Simulation summary

Calculations on AcRhTcO6 (space group P312, No. 149) with r²SCAN yield a m*_DOS (electrons) of 3.6 m₀, a N_C (300 K) of 1.7e+20 per cm³, a CB1–CB2 separation within the CBM spin channel of 0.00 eV, an effective mass (holes) of 8.1 m₀, a valence-band density-of-states effective mass of 11 m₀ and an effective density of states in the valence band at room temperature of 9.4e+20 per cm³.
Calculations on Ba4ZnTiTa2O12 (space group I41/amd) with r²SCAN yield a m*_DOS (electrons) of 4.1 m₀, a N_C (300 K) of 2.1e+20 per cm³, a splitting between the lowest and second-lowest conduction bands of 0.00 eV, an effective mass (holes) of 0.80 m₀, a valence-band density-of-states effective mass of 3.1 m₀ and an effective density of states in the valence band at room temperature of 1.3e+20 per cm³.
With r²SCAN, we obtain for Ba2EuNbO6 (space group C2/c) a m*_DOS (electrons) of 7.7 m₀, a N_C (300 K) of 5.4e+20 per cm³, a CB1–CB2 separation within the CBM spin channel of 0.00 eV, an energy separation to the opposite-spin conduction band minimum of 2.44 eV, an effective mass (holes) of 3.8 m₀ and a valence-band density-of-states effective mass of 4.2 m₀.
Calculations on ZrW4O12 (space group I4/mmm, No. 139) with r2SCAN+U yield a m*_DOS (electrons) of 0.72 m₀, a N_C (300 K) of 1.5e+19 per cm³, a CB1–CB2 separation within the CBM spin channel of 0.00 eV, an effective mass (holes) of 3.4 m₀, a valence-band density-of-states effective mass of 11 m₀ and an effective density of states in the valence band at room temperature of 8.9e+20 per cm³.
With r²SCAN, we obtain for LiIO3 (space group Pna21) a m*_DOS (electrons) of 1.5 m₀, a N_C (300 K) of 4.4e+19 per cm³, a splitting between the lowest and second-lowest conduction bands of 0.08 eV, an effective mass (holes) of 4.7 m₀, a valence-band density-of-states effective mass of 8.2 m₀ and an effective density of states in the valence band at room temperature of 5.9e+20 per cm³.
Calculations on RbAg(SO4)2 (space group C2/m, No. 12) with r²SCAN yield a m*_DOS (electrons) of 8.7 m₀, a N_C (300 K) of 6.4e+20 per cm³, an effective mass (holes) of 3.9 m₀, a valence-band density-of-states effective mass of 12 m₀, an effective density of states in the valence band at room temperature of 1e+21 per cm³ and an energy spacing of the two uppermost valence bands of 0.05 eV.
With r²SCAN, we obtain for ScAlWO6 (space group P-31c, No. 163) a m*_DOS (electrons) of 3.3 m₀, a N_C (300 K) of 1.5e+20 per cm³, a splitting between the lowest and second-lowest conduction bands of 0.16 eV, an effective mass (holes) of 2.7 m₀, a valence-band density-of-states effective mass of 8.9 m₀ and an effective density of states in the valence band at room temperature of 6.6e+20 per cm³.
With r²SCAN, we obtain for Ag2PbGeS4 (space group Ama2, No. 40) a m*_DOS (electrons) of 2.1 m₀, a N_C (300 K) of 7.8e+19 per cm³, a splitting between the lowest and second-lowest conduction bands of 0.00 eV, an effective mass (holes) of 0.98 m₀, a valence-band density-of-states effective mass of 1.7 m₀ and an effective density of states in the valence band at room temperature of 5.5e+19 per cm³.
With r2SCAN+rVV10, we obtain for Ba3BiP (space group P21/c, No. 14) a m*_DOS (electrons) of 0.38 m₀, a N_C (300 K) of 5.8e+18 per cm³, a splitting between the lowest and second-lowest conduction bands of 0.00 eV, an effective mass (holes) of 2.0 m₀, a valence-band density-of-states effective mass of 5.2 m₀ and an effective density of states in the valence band at room temperature of 3e+20 per cm³.
Calculations on CsKCu2I4 (space group I222, No. 23) with r2SCAN+rVV10 yield a m*_DOS (electrons) of 1.5 m₀, a N_C (300 K) of 4.7e+19 per cm³, a splitting between the lowest and second-lowest conduction bands of 1.16 eV, an effective mass (holes) of 7.1 m₀, a valence-band density-of-states effective mass of 5.8 m₀ and an effective density of states in the valence band at room temperature of 3.5e+20 per cm³.
Calculations on Co(NH3)3(CN)3 (space group R-3, No. 148) with r2SCAN+rVV10 yield a m*_DOS (electrons) of 23 m₀, a N_C (300 K) of 2.7e+21 per cm³, a splitting between the lowest and second-lowest conduction bands of 0.00 eV and an energy spacing of the two uppermost valence bands of 0.00 eV.
Calculations on ThPoS (space group Pnma, No. 62) with r2SCAN+rVV10 yield a m*_DOS (electrons) of 1.2 m₀, a N_C (300 K) of 3.3e+19 per cm³, a splitting between the lowest and second-lowest conduction bands of 0.51 eV, an effective mass (holes) of 0.44 m₀, a valence-band density-of-states effective mass of 0.49 m₀ and an effective density of states in the valence band at room temperature of 8.5e+18 per cm³.
With r2SCAN+U, we obtain for Li2VOF4 (space group Cc, No. 9) a m*_DOS (electrons) of 8.0 m₀, a N_C (300 K) of 5.7e+20 per cm³, a CB1–CB2 separation within the CBM spin channel of 0.01 eV, an energy separation to the opposite-spin conduction band minimum of 0.81 eV, a valence-band density-of-states effective mass of 23 m₀ and an effective density of states in the valence band at room temperature of 2.8e+21 per cm³.
Calculations on benjaminite Ag3Bi7S12 with r²SCAN yield a m*_DOS (electrons) of 0.63 m₀, a N_C (300 K) of 1.2e+19 per cm³, a splitting between the lowest and second-lowest conduction bands of 0.02 eV, an effective mass (holes) of 0.59 m₀, a valence-band density-of-states effective mass of 0.52 m₀ and an effective density of states in the valence band at room temperature of 9.4e+18 per cm³.
Calculations on Li2AgUBr8 (space group P-1, No. 2) with r2SCAN+U yield a m*_DOS (electrons) of 6.7 m₀, a N_C (300 K) of 4.4e+20 per cm³, a CB1–CB2 separation within the CBM spin channel of 0.05 eV, an effective mass (holes) of 4.6 m₀, a valence-band density-of-states effective mass of 8.0 m₀ and an effective density of states in the valence band at room temperature of 5.7e+20 per cm³.
With r2SCAN+rVV10, we obtain for NaGdIn2Br6 (space group C2, No. 5) a m*_DOS (electrons) of 26 m₀, a N_C (300 K) of 3.2e+21 per cm³, a CB1–CB2 separation within the CBM spin channel of 0.04 eV, an energy separation to the opposite-spin conduction band minimum of 0.88 eV, an effective mass (holes) of 4.3 m₀ and a valence-band density-of-states effective mass of 4.4 m₀.
Calculations on ZnMnSiO4 (space group Cmcm, No. 63) with r2SCAN+U yield a m*_DOS (electrons) of 0.38 m₀, a N_C (300 K) of 5.8e+18 per cm³, a CB1–CB2 separation within the CBM spin channel of 2.60 eV, an effective mass (holes) of 2.0 m₀, a valence-band density-of-states effective mass of 3.7 m₀ and an effective density of states in the valence band at room temperature of 1.8e+20 per cm³.
With r²SCAN, we obtain for SrCu4S3 (space group Cmcm) a m*_DOS (electrons) of 0.32 m₀, a N_C (300 K) of 4.6e+18 per cm³, a splitting between the lowest and second-lowest conduction bands of 1.28 eV, an effective mass (holes) of 0.52 m₀, a valence-band density-of-states effective mass of 0.86 m₀ and an effective density of states in the valence band at room temperature of 2e+19 per cm³.
With r²SCAN, we obtain for AgMoO2(PO4) (space group P21/c) a m*_DOS (electrons) of 7.2 m₀, a N_C (300 K) of 4.9e+20 per cm³, a splitting between the lowest and second-lowest conduction bands of 0.00 eV, an effective mass (holes) of 6.8 m₀, a valence-band density-of-states effective mass of 7.6 m₀ and an effective density of states in the valence band at room temperature of 5.2e+20 per cm³.
With r²SCAN, we obtain for Dy2GeTaN5 (space group Cmc21, No. 36) a m*_DOS (electrons) of 0.51 m₀, a N_C (300 K) of 9e+18 per cm³, a splitting between the lowest and second-lowest conduction bands of 1.07 eV, an effective mass (holes) of 0.87 m₀, a valence-band density-of-states effective mass of 0.91 m₀ and an effective density of states in the valence band at room temperature of 2.2e+19 per cm³.
Calculations on TlNpS2F (space group P21/m) with r2SCAN+rVV10 yield a m*_DOS (electrons) of 11 m₀, a N_C (300 K) of 9.2e+20 per cm³, a CB1–CB2 separation within the CBM spin channel of 0.00 eV, an energy separation to the opposite-spin conduction band minimum of 0.80 eV, an effective mass (holes) of 3.6 m₀ and a valence-band density-of-states effective mass of 5.7 m₀.
With r2SCAN+rVV10, we obtain for K3NaTl2Br6 (space group C2/m) a m*_DOS (electrons) of 0.63 m₀, a N_C (300 K) of 1.2e+19 per cm³, a splitting between the lowest and second-lowest conduction bands of 1.03 eV, an effective mass (holes) of 3.5 m₀, a valence-band density-of-states effective mass of 7.1 m₀ and an effective density of states in the valence band at room temperature of 4.8e+20 per cm³.
Calculations on Sc2SnS4 (space group Cmcm) with r²SCAN yield a m*_DOS (electrons) of 0.75 m₀, a N_C (300 K) of 1.6e+19 per cm³, a splitting between the lowest and second-lowest conduction bands of 0.01 eV, an effective mass (holes) of 0.54 m₀, a valence-band density-of-states effective mass of 0.59 m₀ and an effective density of states in the valence band at room temperature of 1.1e+19 per cm³.
Calculations on CsRbSr2As2 (space group P4mm, No. 99) with r2SCAN+rVV10 yield a m*_DOS (electrons) of 0.26 m₀, a N_C (300 K) of 3.3e+18 per cm³, a splitting between the lowest and second-lowest conduction bands of 0.63 eV, an effective mass (holes) of 0.88 m₀, a valence-band density-of-states effective mass of 0.91 m₀ and an effective density of states in the valence band at room temperature of 2.2e+19 per cm³.